1. (111)-oriented bixbyite In₂O₃ with a bare surface, surface In atom (bonded to 5 O, and to F of the adsorbate; 1.2 Å below the adsorbate-free surface's top heavy atom; one of 2 alike) beside reacted WF6 (split into F5W (on In and O) and F (on In)), areal coverage of 0.56 per square nanometer: PBEsol ΔSCF on r2SCAN+rVV10 geometries (remark: its lab check passed, but had no case like this; other products may be lower) core-level In 3d5/2 binding-energy shift (relative to the substrate's own line) 0.22 eV